DFT results

Q: What does r²SCAN+D3(BJ)-ATM give for In5GaS8 (space group I-4) (-1% uniaxial strain along [110])?
A: The atomic volume is 22.9 Å³ per atom.

Task: estimate the GGA-PBEsol result for Pb4SSe2Te (space group R3m).
Answer: atomic volume 28.8 Å³ per atom

Q: What does r²SCAN give for MoPd2Zn (space group I4/mmm)?
A: The DOS near EF (about ±0.4 eV) is 0.946 states/eV per atom, the Voigt–Reuss–Hill shear modulus is 57.27 GPa, the polycrystalline Young's modulus (Hill) is 157.0 GPa, the max. Γ phonon freq. (computed cell) is 241.4 cm^-1 and the Poisson's ratio νH in the Hill approximation is 0.370.

Q: What does HSE give for In3GaBi4 (space group I-42m) (remark: doubtful: it includes the strain energy of another functional's geometry)?
A: The enthalpy of formation is -0.06 eV per atom.

Task: estimate the PET-MAD-S 1.6 (machine-learned potential) result for Pt5Pd (space group Cmmm) (remark: without LO-TO splitting).
Answer: highest-frequency Γ mode without LO–TO splitting 188 cm^-1

Q: What does SevenNet-0 (machine-learned potential) give for Zr2S3Te (space group P3m1) (remark: doubtful: it includes the strain energy of another functional's geometry)?
A: The enthalpy of formation is -1.35 eV per atom.

Task: estimate the MACE-MPA-0 (machine-learned potential) result for TiSi2C3 (space group P3m1).
Answer: atomic volume 11.4 Å³ per atom

Q: What does r²SCAN+D4 give for Mg2AgInS4 (space group I-42m)?
A: The harmonic mean of the directional hole effective masses is 0.637 m₀.

Task: estimate the HSE result for Cd4S3Se (space group I4/mmm) (-1% uniaxial strain along [100]).
Answer: computed smallest valence-to-conduction band gap at the same k-point 1.762 eV, strain-induced change in total energy 0.669 meV atom⁻¹ and σ (uniaxial, tension positive) -1.036 GPa

Q: What does WC give for SrMg2InSn (space group I4mm) (+3.6% shear strain between [110] and [001])?
A: The DOS near EF (about ±0.2 eV) is 0.272 states/eV per atom.

Q: What does GGA-PBEsol give for TaMoPt2 (space group Cmmm) (remark: without LO-TO splitting)?
A: The highest-frequency Γ mode without LO–TO splitting is 203 cm^-1.

Task: estimate the GGA-PBEsol result for Ni7Ge (space group Fm-3m).
Answer: atomic volume 10.7 Å³ per atom

Q: What does r²SCAN+D3(BJ)-ATM give for LaLuNb2O8 (space group I-4) (on the lattice of LaScNb2O8)?
A: The computed E_gap is 4.36 eV.

Q: What does HSE give for TaPd4 (space group I4/m)?
A: The atomic volume is 15.2 Å³ per atom.

Q: What does r²SCAN give for Be2SSe (space group P-4m2) (at 2 GPa)?
A: The atomic volume is 15.5 Å³ per atom.

Q: What does r²SCAN+D3(BJ)+SOC give for CdI2-type VTe2?
A: The net magnetization is 0.43 μB per atom.